Simulation summary

bare Mo(110), surface Mo atom (bonded to 10 Mo, and to B of the adsorbate; level with the adsorbate-free surface's top heavy atom) beside the adsorbed product of the step BCl3 → BCl2* + Cl*, coverage 0.89 per nm² by RPBE ΔSCF on r2SCAN+rVV10 geometries (remark: its lab check passed, but had no case like this; the product may have lower forms) → binding energy Eb of the molybdenum 3d5/2 level with respect to the Fermi energy after calibration to one experimental line 227.53 eV, ΔBE(Mo 3d5/2) vs. the substrate peak -0.37 eV
Si(100)-(2×1), with one H on each dimer atom, band of the symmetric Mo-O stretch of O bonded to Mo (one mode per cell) at the reacting site after the step Si-H* + MoO2Cl2 → Si-MoO2Cl* + HCl, 1.2 nm² cell by rev-vdW-DF2 (remark: not checked against measurements; the product may have lower forms) → out-of-plane IR intensity per cell 34 km/mol
gaseous BOCl2⁺, singlet, rearranged, cation of: dichlorooxoboron by ωB97X-D3(BJ) → zero point energy (ZPE) 0.258 eV
Ru-doped Ir(100) (one substitutional Ru in the topmost layer) by rev-vdW-DF2 (remark: the real surface reconstructs, unlike this one) → signed vertical distance of Ru above the clean slab's top atoms 0.00 angstrom, displacement Δr of Ru from its nominal lattice site 0.01 angstrom, minimum Ru–Ir interatomic distance 2.63 angstrom, Bader charge on Ru 0.26 e, max. host atom displacement 0.02 angstrom
reaction Al(CH3CH(CH2)CH3)3* → Al(CH3CH(CH2)CH3)2* + CH3CH(CH2)CH3* on Al/Ni-terminated NiAl(110) precovered with 12.2 Al per nm², 1.64 nm² of surface per periodic cell by optB88-vdW//rev-vdW-DF2 (remark: the same calculation in rev-vdW-DF2 missed its lab check on clean surfaces' barriers) → intrinsic activation energy of the surface step, from the adsorbed reactant 0.03 eV, transition-state energy referenced to the vapor-phase reactant -1.25 eV, ΔETS relative to the clean surface (gas-phase reference for both) -0.02 eV
aqueous-phase reaction in which H2O2 oxidizes the Ge-H bond of a Ge(SiH3)2(OH)-H cluster used to model SiGe, one-step oxidation, [etchant] = 1 M, 3 extra explicit H2O by LC-ωPBE-D3(BJ)/SMD//B3LYP-D4 (remark: this method missed its lab check; B3LYP-D4 and ωB97M-V disagree, so the saddle may be misplaced; ωB97M-V's barriers for Ge and SiGe are far above those from measured etch rates) → Gibbs free energy barrier at 25 °C (largest rise from the reactants or any preceding minimum) 178.2 kJ/mol, log10 of the per-bond transition state theory rate in s⁻¹ at 25 °C in 1 M etchant -18.4
gas-phase oxidative addition Ru(chd)(CO)2 + Si2H6 → Ru(SiH3)2(chd)(CO)2, chd: 1,3-cyclohexadiene by ωB97M-V//ωB97X-D3(BJ) (remark: this method missed its lab check on transition metals' reaction enthalpies; the path may end in a higher isomer of the product) → enthalpy change from reactants to products at 298 K -158.2 kJ/mol, Gibbs free energy of reaction at 100 °C and 1 bar -89.1 kJ/mol, Gibbs free energy of reaction at 200 °C and 1 bar -70.4 kJ/mol, Gibbs free energy of reaction at 300 °C and 1 bar -51.9 kJ/mol, Gibbs free energy of reaction at 400 °C and 1 bar -33.5 kJ/mol
a-InGaZnO4 (cooling rate 3 K/ps), O atom (bonded to 1 In, 1 Ga and 2 Zn; 3.90 Å from the defect) at interstitial H (charge -1; as a hydroxyl; nearest metals In at 2.5 Å, In at 2.5 Å, In at 2.7 Å, Zn at 2.8 Å and Zn at 2.8 Å) by HSE06 on r2SCAN geometries (remark: such values missed their lab check; a learned potential made the glass; it may ionize in a larger cell; metals trap two of the electrons, and in HSE06 such forms are almost never as stable as charge +1; includes a lasting rearrangement of the glass) → ¹⁷O NMR quadrupolar coupling parameter C_Q 3.56 MHz
gas-phase DEA reaction ZrCl2Br2 + e⁻ → ZrClBr2 + Cl⁻ by B2GP-PLYP-D3(BJ)//ωB97X-D3(BJ) (remark: not checked against measurements) → thermochemical onset at 0 K 1.43 eV
[Sn(HO2)2(OH)4]²⁻ in aqueous solution, octahedral, singlet, ligand bound by 2 O, protonated at O ×2; ligand, in any protonation state: peroxide by B3LYP-D4/C-PCM with 12 explicit outer waters → mean coordination bond length ⟨Sn–O_lig⟩ 2.157 angstrom, average Sn–OH bond length 2.064 angstrom, number of solute–H···OH₂ hydrogen bonds to the outer waters 3, count of accepted hydrogen bonds from outer-sphere water 9
an O vacancy with added NH near the interface of amorphous SiO2 on amorphous InGaZnO4 (model 2), 1.3 Å into the amorphous InGaZnO4 from interface 2 by HSE06 hybrid DFT (remark: one site in one model; not checked against measurements) → energy released on binding a free NH radical (positive if bound), charge 0 throughout 4.14 eV
amorphous multicomponent oxide with In, Ga and Zn cations in a mole ratio of 5:1:6, In atom (neighbours O at 2.10, 2.15, 2.19, 2.30, 2.36 and 2.38 Å; nearest metal Zn at 3.07 Å; 2.57 Å from the defect) at interstitial H (charge +1; as a hydroxyl; nearest metals Zn at 2.5 Å, In at 2.6 Å, In at 2.7 Å, In at 3.1 Å and Ga at 3.2 Å) by r2SCAN ΔSCF (remark: not checked against measurements; a learned potential made the glass; without the cell's charged background, about 0.2 eV higher per unit of positive charge) → ΔBE(In 3d) relative to the In mean in the defect-free film 0.38 eV